Computed values

| formula | space group | experiment | functional | result |
|---|---|---|---|---|
| KCa(OH)3 | R3c | - | r2SCAN+rVV10 | calculated smallest direct band-gap energy E_g,dir 4.60 eV |
| LiAlH4 | Pnc2 | - | HSE | calculated smallest direct band-gap energy E_g,dir 5.35 eV |
| NaMg2TlBi2 | P4mm | - | HSE | calculated smallest direct band-gap energy E_g,dir 1.14 eV |
| CdI2-type Zn(OH)2 | - | - | r2SCAN+rVV10 | calculated smallest direct band-gap energy E_g,dir 3.40 eV |
| WCl4 | Ccc2 | - | r2SCAN+U+rVV10 | calculated smallest direct band-gap energy E_g,dir 1.25 eV |
| LiCaN | F-43m | - | r2SCANh | calculated smallest direct band-gap energy E_g,dir 3.53 eV; D_calc 2.43 g/cm³ |
| BeSiN2 | Pm | BeSiN2 (wurtzite, P63mc): density = 3.12 g/cm³ (pycnometric) | HSE | calculated smallest direct band-gap energy E_g,dir 6.14 eV; D_calc 3.28 g/cm³; energy relative to competing phases -136 meV/atom |
| Tl2LuF5 | Cmcm | - | HSE | calculated smallest direct band-gap energy E_g,dir 4.58 eV |